Q: What does PBEsol give for a P atom occupying an O lattice site (site 7 of 7) in CsHS2O7 (space group P-1) (1 in every 28 substituted)?
A: The substitution energy is 3.72 eV.

Task: estimate the HSE06 result for a Si atom occupying a Ge lattice site in zinc germanate (Zn2GeO4) (space group I4_1/amd) (1 in every 4 substituted) (remark: doubtful: it includes the strain energy of another functional's geometry).
Answer: substitution energy -3.06 eV

Task: estimate the vdW-DF-cx result for a Ge atom occupying an As lattice site in LaPtAs (space group P6_3/mmc) (1 in every 12 substituted) (remark: doubtful: it includes the strain energy of another functional's geometry).
Answer: substitution energy 0.55 eV

Task: estimate the vdW-DF3-opt2 result for Se substituting for C in Ti2GaC MAX phase (space group P63/mmc) (1 in 8) (remark: doubtful: it includes the strain energy of another functional's geometry).
Answer: substitution energy 2.00 eV

Task: estimate the optB88-vdW result for a Ta atom occupying a Zr lattice site in ZrCu5 (space group P6/mmm) (1 in every 6 substituted) (remark: doubtful: it includes the strain energy of another functional's geometry).
Answer: substitution energy 1.79 eV

Task: estimate the optB86b-vdW result for a Sb atom occupying a Nb lattice site in 2H-niobium disulfide (1 in every 8 substituted) (remark: doubtful: it includes the strain energy of another functional's geometry).
Answer: substitution energy 4.20 eV

Task: estimate the LDA result for a P atom occupying a S lattice site (site 1 of 4) in TiMo3S4Se4 (space group P3m1) (1 in every 16 substituted) (remark: doubtful: it includes the strain energy of another functional's geometry).
Answer: substitution energy 1.65 eV

Task: estimate the PBEsol result for a Zn atom occupying an Ag lattice site in BaSr2Ag6 (space group P6/mmm) (1 in every 18 substituted).
Answer: substitution energy 0.01 eV

Task: estimate the HSE06 result for a Re atom occupying a Si lattice site in alpha-diplatinum silicide (1 in every 8 substituted) (remark: doubtful: it includes the strain energy of another functional's geometry).
Answer: substitution energy 4.65 eV

Task: estimate the PET-OMAD-S (machine-learned potential) result for a Ge atom occupying a Sb lattice site (site 5 of 7) in In4Al3Sb7 (space group Cm) (1 in every 21 substituted).
Answer: substitution energy 0.65 eV

Q: What does r2SCAN give for a Si atom occupying a Ga lattice site (next to 1 P and 3 Sb) in ordered GaP0.375As0.25Sb0.375 (space group P3m1) (1 in every 24 substituted)?
A: The substitution energy is 1.22 eV.

Task: estimate the MS2 result for a Sb atom occupying a W lattice site in Fr2WF6 (space group Fm-3m) (1 in every 4 substituted) (remark: doubtful: it includes the strain energy of another functional's geometry).
Answer: substitution energy -1.63 eV

Q: What does HSE06 give for a W atom occupying a Ti lattice site in Ti4O5 (space group I4/m) (1 in every 16 substituted)?
A: The substitution energy is 4.36 eV.

Task: estimate the HSE06 result for a Mn atom occupying a Cu lattice site in ordered CuAlS1.5Se0.5 (space group C2) (1 in every 8 substituted) (remark: doubtful: the cell isn't fully relaxed).
Answer: substitution energy 0.92 eV

Task: estimate the r2SCAN+D3(BJ)+SOC result for a Bi atom occupying a Sb lattice site in TiV5Sb2 (space group P-4m2) (1 in every 8 substituted) (remark: doubtful: it includes the strain energy of another functional's geometry).
Answer: substitution energy 1.55 eV

Q: What does SCAN give for a W atom occupying a Sn lattice site in L12 Pd3Sn (1 in every 8 substituted) (remark: doubtful: it includes the strain energy of another functional's geometry)?
A: The substitution energy is 2.14 eV.

Q: What does r2SCAN+rVV10 give for an In atom occupying an Ag lattice site in LaPt4Ag (space group F-43m) (1 in every 8 substituted)?
A: The substitution energy is -0.93 eV.

Q: What does r2SCAN give for a Li atom occupying an Al lattice site in tetragonal Pt3Al (space group P4/mbm) (1 in every 8 substituted) (remark: doubtful)?
A: The substitution energy is 1.31 eV.

Q: What does HSE06 give for a N atom occupying an O lattice site (site 8 of 9) in alumina (Al2O3) (space group Pm) (1 in every 18 substituted) (remark: doubtful: it includes the strain energy of another functional's geometry)?
A: The substitution energy is 5.40 eV.

Q: What does r2SCAN give for Cu substituting for Si in Zn2SiO4-V (space group Imma) (1 in 4)?
A: The substitution energy is 8.83 eV.

Task: estimate the PBEsol result for a La atom occupying a W lattice site in WAlO4 (space group Cmmm) (1 in every 4 substituted).
Answer: substitution energy -1.78 eV

Task: estimate the r2SCAN+D3(BJ) result for Hg substituting for Ag in AgNCO (space group P21/m) (1 in 8).
Answer: substitution energy 1.06 eV

Q: What does HSE06 give for a Ru atom occupying a Fe lattice site in D019 Fe3Ga (1 in every 18 substituted) (remark: doubtful: it includes the strain energy of another functional's geometry)?
A: The substitution energy is -0.55 eV.

Task: estimate the SevenNet-0 (machine-learned potential) result for a Cd atom occupying a Mg lattice site in ordered Mg0.5Zn0.5Ag (space group Fm-3m) (1 in every 8 substituted).
Answer: substitution energy 0.49 eV